Simulation summary

Crystal, Space group, System, Theory, Remark, Result
zinc gallium sulfide (ZnGa2S4), "P-42m, tetragonal", -, PBEsol, doubtful, mh* (harmonic average over directions) 0.508 m₀
Ba2SrMgSe2S2, P2/m, 2 + 2 superlattice, PBEsol, -, formation enthalpy -1.8 eV atom⁻¹
SrCaAu2Zn2, "Pmc21, orthorhombic", (1+1) SL, HSE06, -, calculated bandgap energy 0.0 eV
TiNbIr2SiGe, "P-6m2, hexagonal", (2+2) SL, r2SCAN, -, V/N 15 Å³ per atom
BaSrSn2N4, I-4, 1 + 1 superlattice, PET-OMat-S (machine-learned potential), -, elastic-constant Debye temperature TD 299.2 K
Co3Ni3Pt2, Pmmm, 1 + 1 superlattice, r2SCAN, -, N(E) within ~0.4 eV of EF 0.824 states/eV per atom; near-EF spin polarization -66.89 %; highest spin moment of any atom 2.129 Bohr magnetons; orbital magnetic moment μL of the most magnetic species 0.074 Bohr magnetons
TaNbMn2Fe2, "Pmma, orthorhombic", (2+2) SL, r2SCAN, -, mass density 10.84 g cm⁻³; mean nearest-neighbour (NN) spacing 2.487 angstrom; unit cell dimension a 4.667 angstrom; lattice parameter b 4.846 angstrom; lattice constant c 6.714 angstrom; Nb–neighbour distance averaged over the 16 closest atoms 2.819 angstrom
ZnCdC2N4, "R-3m, rhombohedral", (1+1) SL, PBEsol, -, mean high-frequency relative permittivity 4.766; photon energy at which the absorption coefficient reaches 10 μm⁻¹ 3.904 eV; reflectance at 589 nm 16.94 %; n at 589 nm 2.399; Im(ñ) at 589 nm 0.000; n at 193 nm 2.055
MnRh5, "Cmmm, orthorhombic", -, PBEsol, -, N(E) within ~0.4 eV of EF 1.177 states/eV per atom; near-EF spin polarization 24.67 %; highest spin moment of any atom 2.604 Bohr magnetons
Li2Nb2FeRuPb2, P-4m2, 1 + 1 superlattice, LDA, doubtful, electron effective mass 0.43 m₀
Mn2SSe2, -, nanosheet, PBEsol+DMFT, -, largest persistent d-electron local moment in the paramagnet 3.813 Bohr magnetons; largest equal-time local magnetic moment of any d shell 3.955 Bohr magnetons
Ti2Pd3Pt3, R-3m, 2 + 2 superlattice, r2SCAN, -, calculated bandgap energy 0.0 eV